We ran LDA on antipolar orthorhombic (Pbca) ZrO2 with K on 6.25% of the cation sites and compensating vacancies on 4.69% of the O sites (stress-free, one quasi-random Zr30K2O61 cell) (remark: not checked against measurements) and found that its calculated band gap (counting any defect levels) is 3.60 eV.
We ran r²SCAN+rVV10 on Al-doped, O-deficient tetragonal ZrO2 (P42/nmc) with Al on 12.5% of cation sites and compensating vacancies on 3.12% of O sites (+2% biaxial strain relative to the polar phase's (111) plane, lowest-energy orientation for this phase, one Zr28Al4O62 SQS cell) (remark: not checked against measurements; the tetragonal cell is distorted, and is tetragonal only on average) and found that its calculated band gap (counting any defect levels) is 4.28 eV.
When a bilayer of GaSe-type GaInS2 (S-Ga-In-S from the bottom) on SnS2 in AbC AbbA stacking (sites lettered from the bottom, anions in capitals, strained to a common lattice) is calculated with rev-vdW-DF2 with spin-orbit coupling (remark: not checked against measurements), the calculated band gap is 0.88 eV.